Computed values

## InP(100)-(2×2), ending in P dimers with one H each, etch step *PH + HCl(g) → Cl (on 2 In) + *PH-H (HCl splitting its H-Cl bond), periodic surface cell, 1.39 nm² in area
r²SCAN+rVV10 results
d(P–H) of the new bond in the product: 1.42 Å